Calculated properties

Hg2InSe3I (C2/m) / r2SCAN+rVV10 / formation energy from the elements: -0.36 eV per atom
LiAgBr2 (I41/amd) / r2SCAN+rVV10 / formation energy from the elements: -1.07 eV per atom